(110) Sn$_3$Sb$_2$Se$_3$ surface (Pm-3m, no. 221) by r2SCAN+rVV10 -> work function 4.13 eV
Cu3HgS8 (R-3) by r2SCAN+rVV10 -> energy of formation -0.16 eV per atom
rhombohedral BiAlO$_3$ (R3c, no. 161) by r2SCAN+rVV10 -> volume 11.0 Å³ per atom
MgZr$_2$SnO$_6$ (P-1, no. 2) by r2SCAN+rVV10 -> calculated least direct gap 2.26 eV
Ag$_3$PdGaO$_4$ (P31m, no. 157) by r2SCAN -> volume 13.2 Å³ per atom
(0001) Sc$_2$CrCo$_3$ surface (P6$_3$/mmc, no. 194) by r2SCAN+rVV10 -> work function 3.33 eV
TcNiSi$_2$ (P4/nmm, no. 129) by r2SCAN -> energy of formation -0.47 eV per atom
Bi$_2$Mg$_8$Te$_5$ (I-4m2, no. 119) by r2SCAN+rVV10 -> energy of formation -0.78 eV per atom
Sc$_2$Ag$_3$Ge$_3$ (Pmmn, no. 59) by r2SCAN -> density 7.16 g/cm³, energy above competing phases 109 meV/atom, cohesive energy 3.88 eV/atom, states at Fermi level 0.45 per eV per atom
Zn2Au2O3 (R-3m) by r2SCAN -> volume 11.8 Å³ per atom
NiScSe (P-1) by r2SCAN+rVV10 -> density 5.58 g/cm³, energy above competing phases 69 meV/atom, cohesive energy 5.16 eV/atom, states at Fermi level 0.54 per eV per atom
Ti$_2$NbAl$_2$ (Pnma, no. 62) by r2SCAN -> net moment 0.00 μB per atom
MoSe3 (Immm) by r2SCAN+rVV10 -> density 4.52 g/cm³, energy above competing phases 286 meV/atom, cohesive energy 3.81 eV/atom
Co$_2$Mo$_5$N$_8$ (P2/c, no. 13) by r2SCAN -> density 7.74 g/cm³, energy above competing phases 12 meV/atom, cohesive energy 5.50 eV/atom, states at Fermi level 0.03 per eV per atom
(010) CuBS$_2$ surface (Pna2$_1$, no. 33) by r2SCAN -> surface energy 0.34 J/m²
CrVF$_8$ (P1, no. 1) by r2SCAN+U+rVV10 -> energy of formation -2.88 eV per atom